{"formula": "In₅Al intermetallic", "sg": "Fmmm, orthorhombic", "xc": "HSE06", "density of states within about 0.4 eV of the Fermi energy [states/eV per atom]": 0.413}
{"formula": "yttrium palladium boride (Y₂Pd₆B)", "sg": "Fm3̄m, cubic", "xc": "r²SCAN+SOC", "density of states within about 0.4 eV of the Fermi energy [states/eV per atom]": 0.400}